Calculated properties

compound, space group, case, method, remark, result, experiment
Cs3BP2, "C2/c, #15", "(110) slab, 13.2 Å slab", r2SCAN meta-GGA, -, ionization potential 2.48 eV, -
ordered Sc5Sb1.5As1.5, "P-62m, #189", -, r2SCAN meta-GGA, -, unit cell dimension a 8.199 Å; c lattice constant 5.814 Å, -
Nb5Co, Cmmm, "(010) surface, 13.3 Å film", DFT-LDA, -, work function φ 4.27 eV, -
TiAl3-type Pd3In, "I4/mmm, #139", "W-for-In substitution (W_In), site fraction 1/8", r2SCAN meta-GGA, -, substitutional energy 2.12 eV, -
RbCoO6I, P312, "neutral O interstitial, 27-atom cell", r2SCAN meta-GGA, -, greatest distance moved by any host atom 0.810 Å, -
PbAt2, R-3m, "sheet, 3 layers", HSE06 hybrid DFT, -, electron affinity 3.80 eV, -
TiAl5, C2/m, "Ga substituting for Al (site 1 of 3), 1 in 30", r2SCAN meta-GGA, -, unit cell dimension a 5.019 Å; lattice parameter b 8.481 Å; c lattice constant 4.843 Å; average of the 12 shortest interatomic distances from the doping site 2.836 Å; relative variation of the volume per atom -0.023 %, -
BaSrMnO4, "I4mm, #107", "Fe-for-Mn substitution (Fe_Mn), site fraction 1/4", HSE06 hybrid DFT, -, theoretical width of the largest electronic gap close to EF 1.150 eV; theoretical HOMO-LUMO gap 1.150 eV; net spin magnetisation per cell 1 Bohr magnetons; maximum spin magnetic moment on a single atom 3.476 Bohr magnetons, -
Au3Sn2Sb2, C2/m, -, r2SCAN meta-GGA, -, electronic DOS in a window of about ±0.2 eV centered on the Fermi energy 0.400 states/eV per atom, -
ordered PtS0.75Se1.25, -, "Bi-for-Pt substitution (Bi_Pt) (site 4 of 4) in a sheet, dopant: Bi, 8.33%", DFT (PBEsol), -, net spin magnetisation per cell 1 Bohr magnetons; maximum spin magnetic moment on a single atom 0.123 Bohr magnetons, -
Mg2CdHgSe4, "I-42m, #121", "Bi-for-Hg substitution (Bi_Hg), site fraction 1/4", DFT (PBEsol), -, substitutional energy 1.31 eV, -
hcp Hf, P63/mmc, "(0001) surface, 10.0 Å film", rSCAN, -, work function φ 4.57 eV, Hf (P63/mmc): work function = 3.6 eV (thermionic)
BaSrPdAg, F-43m, "(110) surface, 13.5 Å film", DFT (PBEsol), -, electronic DOS in a window of about ±0.2 eV centered on the Fermi energy 0.612 states/eV per atom, -
ScPd14Zn, "P4/mmm, #123", -, HSE06 hybrid DFT, -, elastic constant C33 176.4 GPa; elastic constant C44 78.81 GPa; Poisson's ratio νH in the Hill approximation 0.395, -
CaZnGe, "P6_3/mmc, #194", "(11-20) slab, 8.5 Å slab", HSE06 hybrid DFT, -, theoretical VBM–CBM gap 0.59 eV, -
Pt3Cu2, R-3m, "(10-11) surface, 9.4 Å film", DFT (PBEsol), -, theoretical VBM–CBM gap 0.00 eV, -
Ti3AuN, "Cmcm, #63", -, r2SCAN meta-GGA, -, electronic DOS in a window of about ±0.4 eV centered on the Fermi energy 0.704 states/eV per atom, -
Ba2NH (barium nitride hydride), "P-3m1, #164", -, DFT (PBEsol), -, static k value 22.6, -
Mg4IrCu, "I422, #97", "Ag-for-Mg substitution (Ag_Mg), site fraction 1/32", HSE06 hybrid DFT, doubtful: it includes the strain energy of another functional's geometry, substitutional energy 0.56 eV, -
CsAgCl3, "I4/mmm, #139", "neutral Ag vacancy (V_Ag) (4-fold site), supercell of 40 atoms", r2SCAN meta-GGA, -, electronic DOS in a window of about ±0.4 eV centered on the Fermi energy 0.272 states/eV per atom, -
Cu2HgSnS2Se2, "C2, #5", "neutral Sn-on-Hg antisite defect (Sn_Hg), supercell of 32 atoms", r2SCAN meta-GGA, -, theoretical HOMO-LUMO gap 0.000 eV, -
Hf5Si3, P63/mcm, "Ni substituting for Si, 1 in 12", HSE06 hybrid DFT, doubtful: it includes the strain energy of another functional's geometry, substitutional energy 1.79 eV, -
HfPdAgAl, "F-43m, #216", "(110) slab, 13.6 Å slab", r2SCAN+D3(BJ)-ATM+SOC, -, electronic DOS in a window of about ±0.2 eV centered on the Fermi energy 0.517 states/eV per atom, -
SnHgS2, P-3m1, -, DFT (PBEsol), -, volume 25.1 Å3/atom, -
CaLa2ThN4, "I4/mmm, #139", "(100) slab, 5.1 Å slab", r2SCAN+D4, -, theoretical lowest direct bandgap 1.266 eV, -
Sc2Co3Ga, "P6_3/mmc, #194", -, rev-vdW-DF2, -, theoretical VBM–CBM gap 0.00 eV, -
MnN4H8Cl2 (bis(hydrazine)manganese(II) chloride), "C2/m, #12", "neutral Cl vacancy (V_Cl), supercell of 45 atoms", PBEsol+SOC, -, net spin magnetisation per cell 13.99 Bohr magnetons; maximum spin magnetic moment on a single atom 4.433 Bohr magnetons; largest magnitude of the atomic orbital moment μL 0.026 Bohr magnetons, -
InSeO3F, "P2_1/m, #11", -, r2SCAN+rVV10, -, electron band mass 0.60 m_0, -
Na2PdH6, "Fm-3m, #225", -, HSE06 hybrid DFT, -, electron band mass 0.42 m_0, -
ordered PbS0.25Se0.75, "C2/m, #12", "(010) slab, 10.7 Å slab", r2SCAN meta-GGA, -, electron affinity 4.10 eV, -
GaAlAsSb, Pmm2, "(010) surface, 6.3 Å film", WC, doubtful, work function φ 4.72 eV, -
V5Se3S, "Cm, #8", -, MACE-MPA-0 (machine-learned potential), -, volume 15.4 Å3/atom, -